{"formula": "BaCa₂MgO", "sg": "P4/mmm", "xc": "r²SCAN", "E_f [eV/atom]": -1.17}
{"formula": "Nb₂IrCo₃", "sg": "R-3m", "xc": "HSE06", "E_f [eV/atom]": 0.17}